Simulation summary

Q: What does r²SCAN with HSE06 band edges give for Hf₃Ca on top of a-SiO₂ (remark: a learned potential made the glass; doubtful)?
A: The hole barrier is 6.21 eV.

Task: estimate the r²SCAN result for sulfur in silver at 750 K.
Answer: free energy of segregation to grain boundaries -0.474 eV, segregation energy at the deepest site -0.754 eV and volume added per dissolved atom 1.37 Å³

Q: What does HSE06 + spin-orbit coupling give for the ZnₓCd₁₋ₓSe (x = 0.375)/Zn₀.₅₆₂₅Cd₀.₃₁₂₅Mg₀.₁₂₅Se heterojunction (substrate: InP(001))?
A: The electron barrier from the first layer into the second is 0.293 eV, the hole barrier from the first layer into the second is 0.0846 eV, the calculated first layer's gap is 1.62 eV and the calculated second layer's gap is 2.00 eV.

Task: estimate the r²SCAN+rVV10 result for a film of cubic V₃Sn (110) on W (110) [Im-3m], fit 2.
Answer: work of separation 6.01 J/m², shortest distance across 2.51 Å and contact potential -1.17 eV

Task: estimate the r²SCAN result for Nb3Fe8Al (P3m1).
Answer: shear modulus 87 GPa and Young's modulus 220 GPa

Task: estimate the r²SCAN+rVV10 result for a film of tetragonal Ba₂PbO₄ (110) on rhombohedral CaPdF₆ (01-12).
Answer: work of separation 0.929 J/m², shortest distance across 2.21 Å and interface dipole -1.20 eV

Q: What does r²SCAN+rVV10 with HSE06 band edges give for I-42d AgInS2(101) on P63/mmc WSe2(0001)?
A: The valence offset (film less substrate) is -0.859 eV and the conduction offset (film less substrate) is -0.821 eV.

Task: estimate the r²SCAN+rVV10 result for P63/mmc C(0001) on Pnma GeS(100).
Answer: shortest distance across 3.39 Å and interface dipole -0.316 eV